DFT results

Fe₄Mn [R3̄m] by MACE-MPA-0 (machine-learned potential) => formation energy from the elements 0.1 eV/atom
PtTiSe₄ [P2/m] by LAK (remark: doubtful: it includes the strain energy of another functional's geometry) => formation energy from the elements -0.7 eV/atom
CdSn3O4 [P4mm] by DFT (PBE) (remark: doubtful: it includes the strain energy of another functional's geometry) => formation energy from the elements -1.0 eV/atom
InAg₄ [P6̄m2] by PBE+D3(BJ) (remark: doubtful: it includes the strain energy of another functional's geometry) => formation energy from the elements 0.0 eV/atom
AuLiSb [P4/nmm] by DFT-LDA => formation energy from the elements -0.2 eV/atom
Mo₂Ta [P3̄m1] by DFT-LDA (remark: doubtful: it includes the strain energy of another functional's geometry) => formation energy from the elements -0.1 eV/atom
Sn₄CuAg₁₁ [Fmm2] by DFT (PBE) => formation energy from the elements 0.0 eV/atom
AlSc₂P₃ [P6̄m2] by r2SCAN meta-GGA (remark: doubtful: it includes the strain energy of another functional's geometry) => formation energy from the elements -1.1 eV/atom
GeNi₂O₄ [I4̄2m] by DFT (PBEsol) (remark: doubtful: it includes the strain energy of another functional's geometry) => formation energy from the elements -0.9 eV/atom
Be₄CdSTe₄ [Imm2] by DFT (PBE) => formation energy from the elements -0.5 eV/atom
BiInO2Se [I4mm] by PBE+D4 (remark: doubtful: it includes the strain energy of another functional's geometry) => formation energy from the elements -1.0 eV/atom
AuNi2Sn [P-6m2] by r2SCAN meta-GGA (remark: doubtful: it includes the strain energy of another functional's geometry) => formation energy from the elements 0.0 eV/atom